DFT results

When tetragonal Pt₁₅Mn₄Hf (space group P4/mmm, tetragonal) is calculated with r²SCAN, the ρλ along the worst axis is 15.2 ×10⁻¹⁶ Ω m² and the current spin polarization is 11 %.
We ran r²SCAN on orthorhombic Ga₉Zn₂Ba₃ (space group Immm, orthorhombic) and found that its ρλ along the worst axis is 30.0 ×10⁻¹⁶ Ω m².
When rhombohedral Ag₉CaSr₂ (space group R-3m, rhombohedral) is calculated with r²SCAN, the ρλ along the worst axis is 21.8 ×10⁻¹⁶ Ω m².
We ran r²SCAN on tetragonal SnCu₄Ba₂Ge₃ (space group P-4m2, tetragonal) and found that its ρλ along the worst axis is 24.7 ×10⁻¹⁶ Ω m².
When TiNbMo6 (space group Amm2) is calculated with r²SCAN, the ρλ along the worst axis is 9.65 ×10⁻¹⁶ Ω m².
We ran r²SCAN on tetragonal Au₂CuLi (space group P4/mmm, tetragonal) and found that its ρλ along the worst axis is 14.1 ×10⁻¹⁶ Ω m².
We ran r²SCAN on La3ScSi2 (space group Immm) and found that its ρλ along the worst axis is 41.5 ×10⁻¹⁶ Ω m² and its current spin polarization is 20 %.
When orthorhombic Zn₅Hf₃ (space group Cmcm, orthorhombic) is calculated with r²SCAN, the ρλ along the worst axis is 18.6 ×10⁻¹⁶ Ω m².
We ran r²SCAN on monoclinic Ga₃Pd₂Sc₂Ge (space group Cm, monoclinic) and found that its ρλ along the worst axis is 44.7 ×10⁻¹⁶ Ω m².
When monoclinic IrTiTe₄ (space group P2/m, monoclinic) is calculated with r²SCAN+rVV10, the ρλ along the worst axis is 92.7 ×10⁻¹⁶ Ω m².
When monoclinic Al₃Mo₄Nb₂C₃ (space group C2/c, monoclinic) is calculated with r²SCAN, the ρλ along the worst axis is 27.0 ×10⁻¹⁶ Ω m².
When Y3Ag8 (space group C2/m) is calculated with r²SCAN, the ρλ along the worst axis is 27.0 ×10⁻¹⁶ Ω m².